Simulation summary

compound  system  method  remark  result
one S atom on free-standing monolayer 1H-MoS2 with two S vacancies, one in each face and as close as they can be  at the transition state for passing through  RPBE-D3(0) on r2SCAN+rVV10 geometries  bonds of the sheet break open; changing places with one of the sheet's atoms may be far easier  net spin moment 2 μB
interstitial O near the interface of amorphous SiO2 on amorphous InGaZnO4 (model 2)  5.2 Å into the amorphous InGaZnO4 from interface 2, bonded to 1 O at charge +2, bonded to 1 Si + 2 Zn at charge -2  HSE06  one site in one model; its depth differs with its charge  net spin moment (charge state -1) 1 μB; length of the O atom's shortest bond, to Si (charge state -1) 1.609 Å; intrinsic atomic orbital (IAO) charge of the O atom (charge state -1) -1.14 e; largest Hirshfeld spin of one atom, on O (charge state -1) 0.88 μB
regular C-C bond with added Cl near the interface of SiO₂ on the polar faces of 4H-SiC (model 4)  1.1 Å into the 4H-SiC from interface 1, the Si face, (0001), of 4H-SiC against SiO2  HSE06  one site in one model; the passivant doesn't stay bonded at the defect; the defect moves or rebonds away from this site  net spin moment (charge state +1) 0.00 μB; length of the Cl atom's shortest bond, to C (charge state +1) 1.703 Å; intrinsic atomic orbital (IAO) charge of the Cl atom (charge state +1) 0.16 e
germanium vacancy close to the interface between SiO₂ and Si₀.₅Ge₀.₅(001) strained to the Si lattice constant  9.1 Å into the Si0.5Ge0.5 from interface 2, at a site bonded to 2 Ge + 2 Si  HSE06  one site in one model  net spin moment (charge state -4) 0.00 μB; shortest distance across the vacancy, Si-Ge (charge state -4) 2.86 Å
tungsten on the hafnium site near the a-HfO₂/1L-WSe₂ interface  3.4 Å into the amorphous HfO2 from interface 1, at a site bonded to 6 O  HSE06+D3(BJ)  one site in one model  net spin moment (charge state +1) 1 μB; length of the W atom's shortest bond, to O (charge state +1) 1.885 Å; intrinsic atomic orbital (IAO) charge of the W atom (charge state +1) 1.80 e; largest Hirshfeld spin of one atom, on W (charge state +1) 0.75 μB
V_Ga + H near the Al2O3/GaN(0001) interface  3.4 Å into the GaN from interface 1, the Ga face, (0001), of GaN against Al2O3  HSE06  one site in one model; the defect moves or rebonds away from this site  net spin moment (charge state +3) 1 μB; length of the H atom's shortest bond, to N (charge state +3) 1.034 Å; intrinsic atomic orbital (IAO) charge of the H atom (charge state +3) 0.29 e; largest Hirshfeld spin of one atom, on N (charge state +3) 0.54 μB
an O vacancy near the interface of amorphous Al2O3 on monolayer MoS2  5.2 Å into the amorphous Al2O3 from interface 1, at a site bonded to 3 Al  HSE06+D3(BJ)  one site in one model  net spin moment (charge state +2) 0.00 μB; shortest distance across the vacancy, Al-Al (charge state +2) 2.74 Å
near-interfacial O_i defect in an a-HfO₂/a-In₃GaZn₂O₈ stack  4.3 Å into the amorphous In3GaZn2O8 from interface 2, bonded to 1 In + 2 O at charge +2, bonded to 3 In + 1 Zn at charge -2  HSE06  one site in one model  net spin moment (charge state 0) 0.00 μB; length of the O atom's shortest bond, to O (charge state 0) 1.488 Å; intrinsic atomic orbital (IAO) charge of the O atom (charge state 0) -0.49 e
In_As near the HfO₂/InAs(001) interface with In termination of the InAs  1.1 Å into the InAs from interface 2, the lower cation-terminated (001) face of InAs against HfO2, at a site bonded to 4 In  HSE06  one site in one model  net spin moment (charge state -1) 1 μB; length of the In atom's shortest bond, to In (charge state -1) 2.715 Å; intrinsic atomic orbital (IAO) charge of the In atom (charge state -1) -0.29 e; largest Hirshfeld spin of one atom, on In (charge state -1) 0.27 μB
Ga DB (N_3 back-bonds) with added Cl, Si₃N₄ on polar Al₀.₂₅Ga₀.₇₅N, near-interface  0.6 Å into the Al0.25Ga0.75N from interface 1, the metal face, (0001), of Al0.25Ga0.75N against Si3N4  HSE06  one site in one model; the passivant also bonds to other atoms  net spin moment (charge state 0) 0.00 μB; length of the Cl atom's shortest bond, to Ga (charge state 0) 2.189 Å; intrinsic atomic orbital (IAO) charge of the Cl atom (charge state 0) -0.14 e
C replacing O, plus added H, near the interface of an amorphous HfO₂ layer on amorphous InGaZnO₄  1.0 Å into the amorphous InGaZnO4 from interface 2  HSE06  one site in one model; the passivant doesn't stay bonded at the defect  net spin moment (charge state +5) 0.00 μB
an O vacancy with added 2 H near the interface of SiO2 on GaN(1-100)  0.7 Å into the amorphous SiO2 from interface 1  HSE06  one site in one model  net spin moment (charge state +2) 0.00 μB
oxygen interstitial (O_i) in the vicinity of the Al₂O₃–4H-SiC(0001) interface  0.4 Å into the amorphous Al2O3 from interface 2, the C face, (000-1), of 4H-SiC against Al2O3, bonded to 1 C + 2 Si at charge +2, bonded to 1 Al + 1 C at charge -2  HSE06  one site in one model; involves a charge that breaks a bond of the interface's own  net spin moment (charge state -1) 1 μB; length of the O atom's shortest bond, to C (charge state -1) 1.399 Å; intrinsic atomic orbital (IAO) charge of the O atom (charge state -1) -0.61 e; largest Hirshfeld spin of one atom, on C (charge state -1) 0.14 μB
interstitial O near the interface of amorphous Al2O3 on amorphous In3GaZn2O8  1.3 Å into the amorphous Al2O3 from interface 1, bonded to 2 O at charge +2, bonded to 3 Al at charge -2  HSE06  one site in one model; the defect moves or rebonds away from this site; its depth differs with its charge  net spin moment (charge state -1) 1 μB; length of the O atom's shortest bond, to Al (charge state -1) 1.742 Å; intrinsic atomic orbital (IAO) charge of the O atom (charge state -1) -0.91 e; largest Hirshfeld spin of one atom, on O (charge state -1) 0.48 μB
O vacancy with Mg in place of Hf beside it near the interface of monoclinic HfO2(001) on amorphous SiO2  0.7 Å into the monoclinic HfO2 from interface 1  HSE06  one site in one model  net spin moment (charge state -1) 1 μB; largest Hirshfeld spin of one atom, on Hf (charge state -1) 0.59 μB
O vacancy with 2 N in place of 2 O beside it near the interface of orthorhombic Hf0.5Zr0.5O2(100) on amorphous Al2O3  0.0 Å into the amorphous Al2O3 from interface 1  HSE06  one site in one model  net spin moment (charge state -1) 1 μB; largest Hirshfeld spin of one atom, on Zr (charge state -1) 0.33 μB
P vacancy with added F near the interface of pseudomorphic In₀.₅Ga₀.₅As on InP(001)  2.3 Å into the InP from interface 1  HSE06  one site in one model; its depth differs with its charge  net spin moment (charge state -1) 1 μB; length of the F atom's shortest bond, to In (charge state -1) 2.167 Å; intrinsic atomic orbital (IAO) charge of the F atom (charge state -1) -0.56 e; largest Hirshfeld spin of one atom, on In (charge state -1) 0.17 μB
an As vacancy near the interface of HfO2 on GaAs(110)  0.9 Å into the GaAs from interface 1, the upper (110) face of GaAs against HfO2, at a site bonded to 3 Ga + 1 Hf  HSE06  one site in one model; the defect moves or rebonds away from this site  net spin moment (charge state -3) 0.00 μB; shortest distance across the vacancy, Ga-Ga (charge state -3) 2.52 Å
near-interfacial O_i defect in an a-ZrO₂/a-Al₂O₃ stack  5.3 Å into the amorphous ZrO2 from interface 1, bonded to 3 Zr at charge +2, bonded to 3 Zr at charge -2  HSE06  one site in one model; its depth differs with its charge  net spin moment (charge state -2) 0.00 μB; length of the O atom's shortest bond, to Zr (charge state -2) 2.012 Å; intrinsic atomic orbital (IAO) charge of the O atom (charge state -2) -0.75 e
ordinary Si–Si bond with additional N in the vicinity of the interface of SiO₂ with (001) silicon (model 2)  1.9 Å into the Si from interface 1  HSE06  one site in one model; the defect moves or rebonds away from this site  net spin moment (charge state +1) 0.00 μB; length of the N atom's shortest bond, to Si (charge state +1) 1.695 Å; intrinsic atomic orbital (IAO) charge of the N atom (charge state +1) -1.11 e
Ge dangling bond (backed by two Si and one Ge) with N in place of the Ge near the interface of SiO2 on relaxed Si0.25Ge0.75(001)  1.4 Å into the Si0.25Ge0.75 from interface 1  HSE06  one site in one model  net spin moment (charge state -2) 0.00 μB; length of the N atom's shortest bond, to Si (charge state -2) 1.657 Å; intrinsic atomic orbital (IAO) charge of the N atom (charge state -2) -1.09 e
Hf_Si near the interface of amorphous SiO₂ capped with orthorhombic Hf₀.₅Zr₀.₅O₂(100)  1.2 Å into the amorphous SiO2 from interface 2, at a site bonded to 4 O  HSE06  one site in one model; its rebonding leaves an atom further out short of a bond  net spin moment (charge state +1) 1 μB; length of the Hf atom's shortest bond, to O (charge state +1) 1.951 Å; intrinsic atomic orbital (IAO) charge of the Hf atom (charge state +1) 1.62 e; largest Hirshfeld spin of one atom, on O (charge state +1) 0.49 μB
W replacing Zn, plus added H, near the interface of an amorphous Al₂O₃ layer on amorphous InGaZn₄O₇  2.7 Å into the amorphous InGaZn4O7 from interface 1  HSE06  one site in one model  net spin moment (charge state +4) 1 μB; largest Hirshfeld spin of one atom, on W (charge state +4) 0.77 μB
single H₂ molecule on an intact free-standing monolayer of trigonal-prismatic (1H) MoTe₂  in its physisorption well  r2SCAN+rVV10  -  net spin moment 0.00 μB